DFT results

O vacancy with 2 added H atoms near the amorphous Al2O3/amorphous SiO2 interface, 5.2 Å into the amorphous Al2O3 from interface 1 / HSE06 (remark: one site in one model; includes a wider rearrangement of the stack; this method missed its lab check) / E_t − E_v (+2/0), a-Al2O3: 4.30 eV